At the HSE level, As on O's site in monoclinic HfO2 (space group P21/c) (on the O site with 3 Hf neighbours at a mean 2.08 Å, net spin 0 μB at charge +1 and 1 μB at charge 0) (remark: it has rearranged away from the named sites; one charge is never the lowest (negative U); the host also self-traps holes; such energies were too low in their lab check) shows a vertical emission energy for radiative capture of a hole by the defect in charge state 0 of 1.93 eV and a vertical absorption energy for exciting a valence band electron to the defect at charge +1 of 5.38 eV.